Calculated properties

hydroxylated (-111) face of monoclinic-phase ZrO2 bearing 4.5 bridging OH groups per square nanometer, surface Zr atom (bonded to 6 O, and to F of the adsorbate; 1.6 Å below the adsorbate-free surface's top heavy atom) beside reacted CF3COOH (split into C2F3O2 (on Zr) and H (on O)), coverage 0.75 per nm²; r²SCAN ΔSCF on r²SCAN+rVV10 geometries (remark: its lab check passed, but had no case like this; its calibration, in a metal, may not carry over; other products may be lower; less sure for a transition metal in a compound); Zr 3d5/2 XPS peak position on a binding-energy scale zeroed at the adsorbate-free surface's vacuum level and calibrated with one measured line 185.85 eV
OH-terminated amorphous SiO2 (4.1 OH nm⁻²), Zr atom (in C12H34N4Zr; bonded to 4 N, and to O of the surface) of reacted Zr(NEtMe)4 (turned into C12H34N4Zr (with H2 from the slab, on O)), coverage 0.69 per nm²; r²SCAN ΔSCF on r²SCAN+rVV10 geometries (remark: its lab check passed, but had no case like this; one small patch, and a learned potential made the glass; the surface is metastable, as it has a lower form; its calibration, in a metal, may not carry over; other products may be lower; less sure for a transition metal in a compound); Zr 3d5/2 XPS peak position on a binding-energy scale zeroed at the adsorbate-free surface's vacuum level and calibrated with one measured line 187.03 eV
hydroxylated α-Al2O3(0001), with 15.3 bridging OH per nm², Zr atom (bonded to 4 Cl, and to 3 O of the surface) of intact adsorbed ZrCl4, coverage 0.73 per nm²; PBEsol ΔSCF on r²SCAN+rVV10 geometries (remark: its lab check passed, but had no case like this; its calibration, in a metal, may not carry over; less sure for a transition metal in a compound); Zr 3d5/2 XPS peak position on a binding-energy scale zeroed at the adsorbate-free surface's vacuum level and calibrated with one measured line 186.06 eV
Ru(0001) with 1 ML of H in fcc sites, Zr atom (bonded to 4 N, and to 3 Ru of the surface) of intact adsorbed Zr(NMe2)4, coverage 0.99 per nm²; r²SCAN ΔSCF on r²SCAN+rVV10 geometries (remark: its lab check passed, but had no case like this; partly dissociated, with a bond stretched by over 18%; its calibration, in a metal, may not carry over; a bond of the surface opens; less sure for a transition metal in a compound); BE(Zr 3d5/2) relative to the Fermi edge with single-line experimental calibration 180.31 eV